Simulation summary

| Compound | Symmetry | Case | Method | Result |
|---|---|---|---|---|
| Ba2FeO4 | P21/c | (001) surface, ending in Ba over O, from the bulk band edges | HSE06 | valence band maximum below the vacuum level 4.42 eV |
| CuC4NH3I | P-1 | - | r2SCAN+rVV10 | E_hull 197 meV per atom; cohesive energy E_c 4.86 eV/atom; ρ_calc 3.36 g/cm3; energy of formation including the spin-orbit interaction -0.035 eV/atom |
| InMoO4 | P-3m1 | (01-12) surface, terminated by 2 O, with O beneath | r2SCAN+U | change in distance of the outermost O atoms from the slab midplane on relaxation 0.02 Å |
| SrAl2O(BO3)2 | R-3c | (01-12) surface, ending in half a plane of O over half a plane of Sr, half a plane of O and B, from the bulk band edges | r2SCAN | electron affinity (EA) 2.10 eV |